We ran PBE0-D3(BJ)//ωB97X-D3(BJ) on the gas-phase insertion MoO2Br2 + SiHCl → MoO2(SiHBrCl)Br (remark: the same calculation in ωB97M-V missed its lab check on activation energies) and found that its enthalpy of the singlet transition state for step 2 of 2 relative to the separated reactants at 298 K is -164.3 kJ mol⁻¹.